Calculated properties

| formula | space group | case | theory | remark | result |
|---|---|---|---|---|---|
| Al2As6Ga5Sb | R3m | +1% strain applied along the [11-20] axis | DFT (PBEsol) | - | lowest optical phonon at the zone centre (negative if imaginary) 31.07 cm⁻¹ |
| Al3Ru2 | I4/mmm | +1% strain applied along the [100] axis | DFT (PBEsol) | - | lowest optical phonon at the zone centre (negative if imaginary) 143.1 cm⁻¹ |
| Mo5V3 | P4/mmm | biaxial ε_∥ = -0.5%, (001) plane | DFT (PBEsol) | - | lowest optical phonon at the zone centre (negative if imaginary) 71.59 cm⁻¹ |
| Cu2ZnSiS4 | Pmn21 | +2.25% uniaxial strain along [001], other dimensions held | r2SCAN meta-GGA | - | lowest optical phonon at the zone centre (negative if imaginary) 67.68 cm⁻¹; mean electronic relative permittivity 6.693; long-wavelength refractive index (mean over directions) 2.587 |
| ordered Mg0.25Cd0.5Zn0.25S | R3m | - | HSE06 hybrid DFT | - | lowest optical phonon at the zone centre (negative if imaginary) 38.54 cm⁻¹ |
| HfNbZnIn | P4mm | - | PET-OMAD-S (machine-learned potential) | - | lowest optical phonon at the zone centre (negative if imaginary) 91.03 cm⁻¹ |
| SeTe2Ti3 | R32 | same cell size and shape as Zr3Te2Se | optB88-vdW | - | lowest optical phonon at the zone centre (negative if imaginary) 37.67 cm⁻¹ |
| BiI6Rh | C2 | -2.25% strain applied along the [100] axis | HSE06+D3(BJ) | - | lowest optical phonon at the zone centre (negative if imaginary) 22.66 cm⁻¹ |
| Ti2TaVC4 | R-3m | - | DFT (PBEsol) | - | lowest optical phonon at the zone centre (negative if imaginary) 121.2 cm⁻¹; resistivity from phonons at 300 K (in the basal plane) 25.79 μΩ cm; resistivity from phonons at 300 K (along c) 23.99 μΩ cm; electron-phonon coupling constant λ 0.530; electrons' mean free path at 300 K 4.971 nm |
| Cu3LiTe4Ti | P-43m | biaxial ε_∥ = +1.5%, (111) plane | DFT (PBEsol) | - | lowest optical phonon at the zone centre (negative if imaginary) 57.65 cm⁻¹; mean electronic relative permittivity 9.565; long-wavelength refractive index (mean over directions) 3.093 |
| InNb5 | P4/mmm | biaxial ε_∥ = +3.6%, (001) plane | HSE06 hybrid DFT | - | lowest optical phonon at the zone centre (negative if imaginary) 90.07 cm⁻¹ |
| La2O6SrTi | R-3 | - | DFT (PBEsol) | - | lowest optical phonon at the zone centre (negative if imaginary) 111.0 cm⁻¹; mean electronic relative permittivity 5.063; long-wavelength refractive index (mean over directions) 2.250; birefringence (extraordinary less ordinary index) -0.020 |
| V2CN | P3m1 | - | PET-MAD-S 1.6 (machine-learned potential) | - | lowest optical phonon at the zone centre (negative if imaginary) 73.11 cm⁻¹ |
| NV8 | Fm-3m | - | DFT (PBEsol) | - | lowest optical phonon at the zone centre (negative if imaginary) -98.10 cm⁻¹ |
| GeOSr3 | Pm-3m | same cell size and shape as Ca3GeO | r2SCAN meta-GGA | - | lowest optical phonon at the zone centre (negative if imaginary) 62.70 cm⁻¹ |
| BaCdPt2Al | I-4m2 | on the lattice of BaCdPt2In | HSE06 hybrid DFT | - | lowest optical phonon at the zone centre (negative if imaginary) 50.41 cm⁻¹ |
| ordered In0.25Al0.75P0.5As0.5 | R3m | at p = 2 GPa | r2SCAN meta-GGA | - | lowest optical phonon at the zone centre (negative if imaginary) 52.71 cm⁻¹; mean electronic relative permittivity 8.208; long-wavelength refractive index (mean over directions) 2.865; birefringence (extraordinary less ordinary index) 0.027 |
| Cu2GeTe3 | Imm2 | -1.5% strain applied along the [001] axis | DFT (PBEsol) | - | lowest optical phonon at the zone centre (negative if imaginary) 45.67 cm⁻¹ |
| ordered Zr0.5Ti0.5VSi | P4mm | - | PET-MAD-S 1.6 (machine-learned potential) | - | lowest optical phonon at the zone centre (negative if imaginary) 151.1 cm⁻¹ |
| I7PbScSn | Cm | - | r2SCAN meta-GGA | - | lowest optical phonon at the zone centre (negative if imaginary) 14.99 cm⁻¹; mean electronic relative permittivity 5.852; long-wavelength refractive index (mean over directions) 2.419 |
| MnO6Pb2Te | Fm-3m | - | DFT (PBEsol) | not the ground state | lowest optical phonon at the zone centre (negative if imaginary) -139.9 cm⁻¹ |
| Ga2HgLaPd | I-4m2 | - | DFT (PBEsol) | - | lowest optical phonon at the zone centre (negative if imaginary) 38.28 cm⁻¹ |
| Al2As3In4P3 | P3m1 | - | r2SCAN meta-GGA | - | lowest optical phonon at the zone centre (negative if imaginary) 34.42 cm⁻¹; mean lattice thermal conductivity at 300 K 23.60 W/(m K); lattice thermal conductivity across the c axis at 300 K 27.32 W/(m K); mean lattice thermal conductivity at 300 K with a single isotope of each element 23.64 W/(m K) |
| SrGaAlTe4 | P4/nbm | - | r2SCAN+D3(BJ)-ATM | - | lowest optical phonon at the zone centre (negative if imaginary) 42.65 cm⁻¹ |